Calculated properties

According to GGA-PBEsol, InZnAsS [R3m] (cell parameters taken from CdInAsS) has a bulk elastic modulus of 37 GPa. At the HSE level, Zn2Ni4RuCoC2 [I4/mmm] shows a bulk elastic modulus of 226 GPa. At the HISS level, Zn3BeN2O [P4/mmm] shows a bulk elastic modulus of 166 GPa. According to GGA-PBEsol, Mn2WGe [P4/mmm] has a bulk elastic modulus of 269 GPa. According to GGA-PBEsol, CaInCl3 [R3m] has a bulk elastic modulus of 22 GPa. According to GGA-PBEsol, Au2Mo [Immm] has a bulk elastic modulus of 219 GPa. According to PET-OMat-S (machine-learned potential), W5V7 [Cmmm] has a bulk elastic modulus of 219 GPa. At the SevenNet-0 (machine-learned potential) level, Ta2BaK2O7 [I4/mmm] shows a bulk elastic modulus of 94 GPa. At the GGA-PBEsol level, GaPtTiLi [F-43m] shows a bulk elastic modulus of 150 GPa. At the GGA-PBEsol level, MnNi7 [R-3m] (on the lattice of MnPd7) shows a bulk elastic modulus of 23 GPa. At the PET-OMat-S (machine-learned potential) level, BiSnAu2 [P-6m2] (P-6m2 site ordering, fraction of unlike pairs = 50%) shows a bulk elastic modulus of 67 GPa. According to GGA-PBEsol, SnTa2 [I4/mmm] has a bulk elastic modulus of 178 GPa. At the PET-OMat-S (machine-learned potential) level, GaIn4P3As2 [Imm2] shows a bulk elastic modulus of 56 GPa. At the MACE-MPA-0 (machine-learned potential) level, Sn8PdNiLa4 [Cm] shows a bulk elastic modulus of 65 GPa. According to r²SCAN, NiRu2Mo3 [P-6m2] has a bulk elastic modulus of 275 GPa. According to SevenNet-0 (machine-learned potential), MgAu3Mn [P21/m] has a bulk elastic modulus of 102 GPa. At the GGA-PBEsol level, NiAgRu6 [P2/m] shows a bulk elastic modulus of 278 GPa. At the MACE-MPA-0 (machine-learned potential) level, AlGa2N2P [Imm2] shows a bulk elastic modulus of 108 GPa. According to HSE, BiLuO3 [R3c] has a bulk elastic modulus of 38 GPa. At the PET-OMat-S (machine-learned potential) level, In3Ga2NiLu3 [P-62m] shows a bulk elastic modulus of 77 GPa. According to PET-OMat-S (machine-learned potential), Cd2HgSe2Te [Cm] has a bulk elastic modulus of 39 GPa. According to MACE-MPA-0 (machine-learned potential), Sn3Ni7 [C2/m] has a bulk elastic modulus of 152 GPa. At the rVV10 level, MoFeS4Cl [P4/nmm] shows a bulk elastic modulus of 25 GPa. At the SevenNet-l3i5 (machine-learned potential) level, PtCoFeMn [I-4m2] (cell parameters taken from MnFeCoNi) shows a bulk elastic modulus of 397 GPa.